| formula | space group | case | method | remark | result |
|---|---|---|---|---|---|
| Co2Al5 | P63/mmc | In substituting for Al (next to 10 Al and 3 Co), 1 in 20 | LDA | doubtful: it includes the strain energy of another functional's geometry | substitutional energy 0.88 eV |
| Ru2CuO6 | P42/mnm | - | MACE-MPA-0 (machine-learned potential) | - | single-crystal elastic constant C44 45.14 GPa; Poisson's ratio from the Hill-averaged bulk and shear moduli 0.373 |
| ordered AuInTe1.75Se0.25 | Cm, monoclinic | - | r2SCAN | - | CBM effective mass 0.29 m_0 |
| LiTlCl4 | C2/m, monoclinic | sheet, 3 ML | HISS | - | calculated VBM–CBM gap 3.99 eV |
| In4P2AsSb | P3m1 | (11-20) surface, 8.6 Å film | r2SCAN | - | average nearest-neighbour interatomic distance 2.586 Å; film thickness t from the outermost nuclear positions 7.682 Å; shortest nearest-neighbor distance 2.492 Å |
| SrLaCu2Sb2 | P-3m1, trigonal | (11-20) slab, 6.6-Å-thick slab | LDA | - | E_vac − E_F 3.59 eV |
| Pb2CdSe3 | P-3m1, trigonal | - | r2SCAN+rVV10+SOC | doubtful: it includes the strain energy of another functional's geometry | ΔE_f -0.59 eV atom⁻¹ |
| Ta2PdS6 | C2/m, monoclinic | Fe_Pd, 1 out of 5 | r2SCAN+rVV10 | - | substitutional energy 0.47 eV |
| PtCu6 | R-3m | - | MEAM (force field) | without LO-TO splitting | highest phonon wavenumber at q = 0 (without LO–TO splitting) 269 1/cm |
| Ba7BiSb2O2 | I4/mmm | neutral H interstitial, 24-atom cell, from the pure elements | HSE06 | doubtful: it includes the strain energy of another functional's geometry | formation enthalpy -0.62 eV |
| Pd2BiO4 | P-1 | Pb substituting for Bi, 1 in 4 | r2SCAN | - | unit cell dimension a 5.671 Å; unit-cell parameter b 6.044 Å; unit-cell edge length c 6.490 Å; mean distance between the dopant and its 7 nearest neighbours 2.563 Å; relative change in volume per atom -0.008 % |
| Na2PbMnBr6 | R3, rhombohedral | V_Br× (site 1 of 2), 30 atoms per supercell | HSE06 | - | calculated largest energy gap near the Fermi level 2.304 eV; calculated highest occupied to lowest unoccupied eigenvalue gap 1.281 eV; total magnetic moment per cell 14 μB; largest atomic spin magnetic moment 4.661 μB |
| Cu6BiO8 | Fm-3m | neutral O vacancy, 30-atom cell, from the pure elements | LDA | doubtful: it includes the strain energy of another functional's geometry | formation enthalpy 2.50 eV |
| AgSbSeS2 | Cm, monoclinic | - | vdW-DF3-opt1 | doubtful: it includes the strain energy of another functional's geometry | mixing energy relative to AgSbSe3 and AgSbS3 in the C2/m structure 8.041 meV per atom |
| magnesium orthotitanate (Mg2TiO4) | Pbam, orthorhombic | vanadium-on-Ti substitution, 1 out of 4 | r2SCAN0 | doubtful | calculated largest energy gap near the Fermi level 4.309 eV |
| YZr2Ga | Cmcm, orthorhombic | (110) slab, 8.3-Å-thick slab | r2SCAN+SOC | - | E_vac − E_F 3.15 eV |